Calculated properties

Within PET-OMat-S (machine-learned potential), tetragonal LaCo2Sn2B (No. 123) is found to have a G_VRH of 45.21 GPa, a VRH Young's modulus of 118.2 GPa, a single-crystal elastic constant C11 of 198.1 GPa, a single-crystal elastic constant C12 of 64.65 GPa, a single-crystal elastic constant C13 of 76.50 GPa and a single-crystal elastic constant C33 of 116.9 GPa.

Within PBEsol, monoclinic BaScAuTe3 (No. 11) is found to have a G_VRH of 15.45 GPa, a VRH Young's modulus of 40.64 GPa, a polycrystalline Poisson's ratio ν (Hill average) of 0.315, a speed of sound (longitudinal, polycrystalline) of 2.834 km/s, a transverse acoustic velocity vT in polycrystalline form of 1.472 km/s and a Debye temperature derived from elastic moduli of 158.6 K.